SiHCl3 adsorbate on θ-TaN(0001) with 100% NH occupancy of the next N layer sites, coverage 1.12 per nm², intact by r2SCAN+rVV10 (remark: an idealized termination) → net Bader charge on the adsorbate -0.01 e, work function change on adsorption -0.28 eV
reaction NiCl2(g) + SiH(CH3)3(g) → Ni(s) + SiCl(CH3)3(g) + HCl(g) by CCSD(T) with measured sublimation enthalpies → reaction enthalpy at 298 K -2.22 eV